DFT results

According to DFT (r2SCAN), LiMnNi4Ga2 in Pmmm has a shear modulus of 50 GPa and a Young's modulus of 135 GPa.
According to DFT (r2SCAN), PbCu2O2 in C2/c has a shear modulus of 20 GPa and a Young's modulus of 53 GPa.
At the r2SCAN+rVV10 level, LiF (lithium fluoride) shows a shear modulus of 60 GPa and a Young's modulus of 145 GPa. Experimentally, LiF (Fm-3m) has a shear modulus of 48.5 GPa and a Young's modulus of 116 GPa (cubic, polycrystal, 293 K).
According to DFT (r2SCAN), Mn2Fe2Co in R3m has a shear modulus of 81 GPa and a Young's modulus of 203 GPa.
At the r2SCAN+U level, CrRuTcO3F6 in P3c1 shows a shear modulus of 53 GPa and a Young's modulus of 117 GPa.
According to DFT (r2SCAN), Co2Ni4Si3 in Pnma has a shear modulus of 86.9 GPa and a Young's modulus of 229 GPa.
According to DFT (r2SCAN), Sc3NbFe6Al2 in P3m1 has a shear modulus of 76 GPa and a Young's modulus of 187 GPa.
At the DFT (r2SCAN) level, Ir2OsO6 in Pnnm shows a shear modulus of 111 GPa and a Young's modulus of 295 GPa.